| Formula | Functional | Remark | Reaction energy from total electronic energies [eV] | Gibbs reaction energy at 200 °C, all gases at 1 bar each [eV] | Gibbs reaction energy at 300 °C, all gases at 1 bar each [eV] | Gibbs reaction energy at 400 °C, all gases at 1 bar each [eV] |
|---|---|---|---|---|---|---|
| reaction ZrBr4(g) + 4/3 Si3H8(g) → ZrSi2(s) + 2 SiBr2(g) + 16/3 H2(g), per ZrBr4 consumed | optB88-vdW//rev-vdW-DF2 | this method missed its lab check, putting depositions too far uphill | 2.90 | 0.00 | -0.54 | -1.09 |